Simulation summary

* Mo growth on Mo(110) by thermal ALD, half-cycle A: Mo(CO)6, half-cycle B: HCHO, doses: 10 Pa for 2 s then 100 Pa for 10 s, with 5 s purges: a mean-field microkinetic model on r2SCAN+rVV10//rev-vdW-DF2 (worse than guessing on published processes) (remark: this model missed its lab check; the model has no sink for the precursor's carbon, so any that stays limits growth; saturation is unsure, as dense layers rebuild the surface; unlimited, CVD-like growth from an endless supply of gas, with solid C favoured; the precursor alone deposits more if its residues can form a compound) net growth per cycle (GPC) of Mo at 400 °C 2100 atoms/nm²
* Si (space group Fd-3m), in shear on (001) along [110], other stresses relaxed: DFT-r2SCAN length of the most stretched Si–Si bond at 0% shear strain 2.356 angstrom, length of the most stretched Si–Si bond at 1.4% shear strain 2.363 angstrom, length of the most stretched Si–Si bond at 3.5% shear strain 2.375 angstrom, length of the most stretched Si–Si bond at 7% shear strain 2.397 angstrom, length of the most stretched Si–Si bond at 10.5% shear strain 2.419 angstrom, length of the most stretched Si–Si bond at 14% shear strain 2.442 angstrom
* gas-phase reaction SiCl3CH3 → SiCl2CH2 + HCl: rev-vdW-DF2//PBE0-D3(BJ) ΔrH(298 K) 322.5 kJ/mol
* 2H-tungsten diselenide, La_W center: r2SCAN+rVV10 with HSE06 band edges (remark: the carriers may be the host's own; not converged with the cell's size; unreliable, as a larger cell changes the relaxation energy greatly; this method missed its lab check on levels) mean phonon energy of the q → q − 1 electron-capture transition with q = 0 18 meV